Calculated properties

When V_O with added H near the a-La2O3/a-SiO2 interface (2.4 Å into the amorphous La2O3 from interface 1) is calculated with hybrid DFT (HSE06) (remark: one site in one model; this method missed its lab check), the one third of the trace of the 139La hyperfine tensor A, atom with the most spin, charge state 0 is 136.5 MHz.